r2SCAN meta-GGA run on HfNi2CuBe2 (Cmmm) finished: volume = 11.5 Å³/atom
HSE06 hybrid DFT run on Tl4SnSe3S (Cc, no. 9) finished: calculated band gap = 1.77 eV
DFT (PBE) run on Na3LuBr6 (P-31c, no. 163) finished: formation energy = -1.69 eV/atom
DFT (PBE) run on CaGeN2 (I-42d, no. 122) finished: density = 4.31 g/cm³, energy above competing phases = -111 meV/atom, cohesive energy = 4.66 eV/atom
DFT (PBE) run on ThNbN3 (Pnma, no. 62) finished: net magnetic moment = 0.00 μB/atom
r²SCAN+rVV10 run on Ba3Gd2Th5As10 (P-3m1, no. 164) finished: volume = 29.1 Å³/atom
r²SCAN+U run on CoWO4·H2O (C2/c, no. 15) finished: net magnetic moment = 0.00 μB/atom
HSE06 hybrid DFT run on CsSr2ReO6 (P4/n, no. 85) finished: calculated band gap = 3.09 eV
r²SCAN+rVV10 run on Ba2CuO2Br2 (P2_1/m, no. 11) finished: volume = 27.1 Å³/atom
HSEsol run on TlCaBr3 (thallium calcium bromide) (Pnma, no. 62) finished: calculated band gap = 4.66 eV
r²SCAN+rVV10 run on InVI3 (R-3, no. 148) finished: volume = 36.8 Å³/atom
r2SCAN meta-GGA run on KPdF3 (Fd-3m, no. 227) finished: density = 3.97 g/cm³, cohesive energy = 3.52 eV/atom; vs observed: KPdF3 (orthorhombic, GdFeO3 type, Pnma): density 4.4 g/cm³ (calculated from X-ray cell)
HSE06 hybrid DFT run on Rb3Mg2HgBi3 (Pmmn, no. 59) finished: calculated band gap = 0.35 eV
r2SCAN meta-GGA run on BaSr(ClO4)Cl3 (Pmn2_1, no. 31) finished: volume = 20.8 Å³/atom
DFT (PBEsol) run on TcMnIr2 (Pmma, no. 51) finished: density = 16.76 g/cm³, states at Fermi level = 0.54 per eV per atom
DFT (PBE) run on YbCN3H3 (P63/m) finished: density = 4.56 g/cm³, energy above competing phases = 68 meV/atom, cohesive energy = 4.52 eV/atom, states at Fermi level = 0.32 per eV per atom
r2SCAN meta-GGA run on BaCaCu (P21/m) finished: formation energy = -0.03 eV/atom
r2SCAN meta-GGA run on MgMnNi4 (F-43m, no. 216) finished: volume = 12.4 Å³/atom
vdW-DF3-opt2 run on alpha-HgI2 (P42/nmc) finished: density = 6.28 g/cm³, energy above competing phases = -51 meV/atom; vs observed: density 6.4 g/cm³ (α, tetragonal)
r2SCAN meta-GGA run on YMnSnO (P21/m) finished: formation energy = -1.71 eV/atom
r2SCAN meta-GGA run on CeFe2C2 (Fddd, no. 70) finished: density = 8.07 g/cm³, energy above competing phases = 98 meV/atom, cohesive energy = 5.81 eV/atom, states at Fermi level = 0.92 per eV per atom
HSE06 hybrid DFT run on NaSnN (P6_3mc, no. 186) finished: calculated band gap = 1.72 eV
r²SCAN+U run on Ni3TeO6 (nickel orthotellurate) (C2, no. 5) finished: density = 5.88 g/cm³, energy above competing phases = 61 meV/atom
r²SCAN, by a search for non-collinear orders run on CdFe2S4 (P-42_1m, no. 113) finished: net moment with spins free to turn = 0.00 μB per formula unit